Simulation summary

| compound | space group | case | functional | magnetic moment of Ge (in the lowest state) [μB] | relaxation volume (in the lowest state) [Å³] | shortest Ge-Hf distance (in the lowest state) [Å] |
|---|---|---|---|---|---|---|
| hafnium(IV) carbide (HfC) | Fm-3m | germanium diffusing by the vacancy mechanism, substituting for C, as a complex with a vacant C site | r²SCAN | 0 | 13.8 | 2.47 |